DFT results

Crystal  Case  Method  Remark  Rise of the departing fragment (at 494.31 fs) [Å]  Rise of the departing fragment (at 556.88 fs) [Å]
amorphous HfO2 with 6.7 OH per nm², then modified (OH replaced by Cl: 3.3 per nm²)  recoil ejection of Hf from the surface, kick along the outward normal to the Hf atom, which has 5 Hf-O and 2 Hf-Cl bonds to the surface and lies 3.39 Å below the highest atom, 1.19 nm² cell at 0 K, one trajectory after a recoil of 15.57 eV, the departing fragment being the kicked atoms with any ligands that hung on them, less any that have broken away  r2SCAN molecular dynamics  may be off, as the trajectory didn't conserve energy well; a learned potential made the glass  6.50  7.01